Calculations on GeSi5C5Sn [P3m1] (at 5 GPa) with GGA-PBEsol yield a volume of 12.2 Å³ per atom.

Experimentally, AgAlO2 (β, cristobalite type) has a band gap of 2.95 eV. Calculations on silver aluminum oxide [P6$_3$/mmc, #194] with WC yield a calculated band gap of 1.48 eV.

As measured, PtAl2 (Fm-3m) has a = 5.92 Å (cF12) and a density of 7.963 g/cm³ (X-ray). With r²SCAN, we obtain for fluorite-type platinum dialuminide [Fm$\bar{3}$m, #225] a lattice constant a of 5.905 Å, a density of 8.036 g/cm³, a mean distance to the nearest neighbour of 2.557 Å, a shortest distance from Al to its first shell of neighbours of 2.557 Å and a longest distance from Al to its first shell of neighbours of 2.557 Å.

With HISS, we obtain for Cu3Au-type Pt$_3$In (+1.6% biaxial strain in the (111) plane, other dimensions held) a density of states within about 0.2 eV of the Fermi level of 0.553 states/eV per atom, a mean Fermi velocity of 5.162 10⁵ m/s, an energy relative to the unstrained cell of 12.46 meV/atom and a mean in-plane stress, positive in tension of 7.456 GPa.

Calculations on HgAlSF [P3m1, #156] with vdW-DF3-opt2 yield a lowest optical phonon at the zone centre (negative if imaginary) of 26.46 cm⁻¹.

With PET-MAD-S 1.6 (machine-learned potential), we obtain for D022 NbPd$_3$ (+5.4% shear strain between [110] and [001]) (remark: without LO-TO splitting) a highest zone-center phonon of 206 cm⁻¹.

With GGA-PBEsol, we obtain for ordered AlAs$_{0.25}$Sb$_{0.75}$ [I$\bar{4}$2m, #121] an elastic constant C33 of 86.00 GPa, an elastic constant C44 of 39.87 GPa, a highest zone-centre vibration of the computed cell of 346.8 cm⁻¹, a Poisson's ratio (Hill average) of 0.272, a Vickers hardness (empirical estimate) of 4.696 GPa and a longitudinal speed of sound in a polycrystal of 4.892 km/s.

Calculations on NbCr$_2$C$_2$ [R$\bar{3}$m, #166] (-0.75% uniaxial strain along [1-100]) with HISS yield a calculated band gap of 0.00 eV.

With r²SCAN, we obtain for LaYIrPd [F$\bar{4}$3m, #216] a lattice constant a of 7.079 Å, a density of 9.855 g/cm³ and a mean distance to the nearest neighbour of 3.065 Å.

Calculations on RbCsCaH$_4$ [I4mm, #107] with r2SCAN+D3(BJ) yield a lowest optical phonon at the zone centre (negative if imaginary) of 55.25 cm⁻¹, a mean electronic relative permittivity of 2.939, a long-wavelength refractive index (mean over directions) of 1.714 and a birefringence (extraordinary less ordinary index) of -0.013.

With N12-SX, we obtain for CsAu₂RhCl₆ [R3̄] (pressure: 6 GPa) a calculated band gap of 2.75 eV.

With GFN1-xTB (tight binding), we obtain for W [Pm-3n] (-2.4% biaxial strain in the (110) plane) a lowest optical phonon at the zone centre (negative if imaginary) of -27.32 cm⁻¹.

With HSE06+D3, we obtain for LiYCl$_4$ [C2/m, #12] (remark: without LO-TO splitting) a highest zone-center phonon of 309 cm⁻¹.

With WC, we obtain for W$_2$IrPt [I4/mmm, #139] (remark: doubtful: it includes the strain energy of another functional's geometry) an energy relative to the Pmm2 structure of 48.67 meV/atom.

With GGA-PBEsol, we obtain for ordered BaSn$_{0.75}$Ge$_{0.25}$O$_3$ [P1, #1] an electron effective mass of 0.46 electron masses.

Calculations on Ga4NAs2Sb [I-42m] with DD-RSH-CAM+SOC yield a calculated smallest direct gap of 0.880 eV.